r²SCAN run on Ta3AlC2 (P6_3/mmc, #194) (remark: not checked against measurements) finished: share of the projected density of states at the Fermi level (Ta p orbitals) = 1 %, share of the projected density of states at the Fermi level (Ta d orbitals) = 86 %, share of the projected density of states at the Fermi level (Al p orbitals) = 5 %, share of the projected density of states at the Fermi level (Al d orbitals) = 1 %, share of the projected density of states at the Fermi level (C p orbitals) = 7 %